DFT results

compound; case; theory; remark; Si 2p3/2 XPS peak position on a binding-energy scale zeroed at the adsorbate-free surface's vacuum level and calibrated with one measured line [eV]; Si 2p3/2 core-level shift with respect to the substrate line [eV]
Si(100)-(2×1), with one H on each dimer atom; "surface Si atom (bonded to H and 2 Si, and to S of the adsorbate; 0.1 Å above the adsorbate-free surface's top heavy atom) beside reacted SO2 (inserted into a surface Si-Si bond), coverage 0.85 per nm²"; HSE06 ΔSCF on r²SCAN+rVV10 geometries; "its lab check passed, but had no case like this; other products may be lower"; 104.36; 0.45
α-cristobalite SiO2(101) with 4.9 single silanols per nm²; "Si atom (in C5H13O2Si; bonded to 2 O and C, and to O of the surface) of the adsorbed product of the step O-H* + Si(nPr)(OMe)3 → O-Si(nPr)(OMe)2* + MeOH, coverage 0.61 per nm²"; HSE06 ΔSCF on r²SCAN+rVV10 geometries; "its lab check passed, but had no case like this; the product may have lower forms"; 107.99; -0.70